- a-InGaZnO4 (cooling rate 3 K/ps), Ga atom (bonded to 4 O; 3.87 Å from the defect) (the lower in coupling of 2 such) at interstitial H (charge -1; as H on metal; nearest metals Zn at 1.8 Å, In at 1.9 Å, Zn at 2.5 Å, In at 3.4 Å and Zn at 3.5 Å): LAK on r2SCAN geometries (remark: such values missed their lab check; a learned potential made the glass; usually not the lowest form at this charge; includes a lasting rearrangement of the glass; the sign means little, as η is near 1) ⁷¹Ga quadrupolar coupling constant C_Q -17.2 MHz